Simulation summary

Pt<sub>4</sub>Te<sub>3</sub>Se<sub>5</sub> (#6) / r2SCAN / formation enthalpy -0.36 eV atom⁻¹